* anatase O2Ti, antimony incorporated on the titanium sublattice (Sb_{Ti}), charge state +1: r²SCAN (remark: such values missed their lab check, which had only other elements) Ti 2p ΔBE (initial state, defective minus perfect crystal, 4-atom average at 3.1 Å from the defect center) 0.07 eV, Ti 2p ΔBE (initial state, defective minus perfect crystal, 4-atom average at 3.8 Å from the defect center) 0.10 eV